Simulation summary

RbInS2 (I4/mcm) | r2SCAN | net spin moment 0.00 μB/atom
Ag2BaO2 (I41/amd) | PBE | net spin moment 0.00 μB/atom
ordered K0.5Li0.5NO3 (R-3) | r2SCAN | net spin moment 0.00 μB/atom
Zr3Si2 (P4/mbm) | PBE | shear modulus μ 88.5 GPa | tensile modulus 217 GPa
metallic uranium (U) (Cmcm) | r2SCAN | D_calc 20.17 g/cm^3 | energy above the convex hull of competing phases 0 meV per atom | cohesive energy 5.46 eV atom⁻¹ | electronic density of states at the Fermi level N(EF) 1.90 per eV per atom [experiment: density 19 g/cm³ (orthorhombic, 293 K), cohesive energy 533 kJ/mol (sublimation enthalpy at 298 K)]
Cs2Si2S5 (C2) | r2SCAN+rVV10 | D_calc 3.30 g/cm^3 | energy above the convex hull of competing phases 71 meV per atom | cohesive energy 4.09 eV atom⁻¹
rubidium lead trichloride (RbPbCl3) (Pnma) | HSE06 | computed band gap 4.14 eV
InThNSe2 (P21/m) | an optimally tuned hybrid with spin-orbit coupling | computed band gap 1.10 eV